Calculated properties

(RPA+rSE)@PBEsol//r2SCAN+rVV10 predicts that the reaction H2O(g) → O(surface) + H2(g) on Ge(100)-(2×1)-H with H–Ge–Ge–H dimers, after uptake of 6.3 O per nm² (1.28 nm² cell) (remark: r2SCAN+rVV10 missed its lab check on metals; a rebuilt layer, which a real surface needn't reach) has a mean reaction energy between zero coverage and this coverage of -0.46 eV.